Compound & Theory & Remark & Log10 of the high-pressure rate constant in s⁻¹ (200 °C) & Log10 of the high-pressure rate constant in s⁻¹ (300 °C) & Log10 of the high-pressure rate constant in s⁻¹ (400 °C) \\
\hline
the gas-phase reaction ZnH(OEt) → ZnH2 + MeCHO & transition-state theory on r2SCAN-D4//PBE0-D3(BJ) & not checked against measurements & -1.1 & 1.4 & 3.2 \\
the gas-phase reaction SeH(nPr) → SeH2 + propene & transition-state theory on r2SCAN-D4//PBE0-D3(BJ) & not checked against measurements & -13.0 & -8.2 & -4.9 \\
gas-phase reaction SiEtCl3 → SiHCl3 + C2H4 & transition-state theory on r2SCAN-D4//PBE0-D3(BJ) & not checked against measurements & -24.7 & -18.2 & -13.6 \\
gas-phase reaction TiH(OiPr)3 → Ti(OiPr)2 + iPrOH & transition-state theory on CCSD(T)//PBE0-D3(BJ) & not checked against measurements; the saddle lies below the separated products; the products need a change of spin & -12.9 & -8.3 & -5.1 \\
gas-phase reaction W(NEtMe)5 → W(NHMe)(NEtMe)4 + C2H4 & transition-state theory on ωB97M-V//PBE0-D3(BJ) & not checked against measurements & -13.1 & -8.5 & -5.3 \\
gas-phase reaction BH2(OH) → BH + H2O & transition-state theory on PBE0-D3(BJ) & not checked against measurements; the saddle lies below the separated products & -38.8 & -29.0 & -22.5 \\
gas-phase reaction Hf(vinyl)(NMe2)3 → HfH(NMe2)3 + C2H2 & transition-state theory on r2SCAN-D4//PBE0-D3(BJ) & not checked against measurements; the saddle lies below the separated products & -8.5 & -4.7 & -2.0 \\
the gas-phase reaction Zr(OMe)3(OiPr) → Zr(OH)(OMe)3 + propene & transition-state theory on r2SCAN-D4//PBE0-D3(BJ) & not checked against measurements & -13.7 & -8.9 & -5.5 \\
the gas-phase reaction GeMe3Et → GeHMe3 + C2H4 & transition-state theory on ωB97M(2)//PBE0-D3(BJ) & not checked against measurements & -31.8 & -23.9 & -18.4 \\
gas-phase reaction Se(OEt)2 → Se(OH)(OEt) + C2H4 & transition-state theory on ωB97M-V//PBE0-D3(BJ) & not checked against measurements & -14.0 & -9.1 & -5.6 \\
gas-phase reaction SiH3(CH2SiMe3) → SiH2 + SiMe4 & transition-state theory on ωB97M-V//PBE0-D3(BJ) & not checked against measurements & -19.2 & -13.5 & -9.4 \\
gas-phase reaction SeH(iBu) → SeH2 + Me2C=CH2 & transition-state theory on PBE0-D3(BJ) & not checked against measurements & -14.2 & -9.2 & -5.7 \\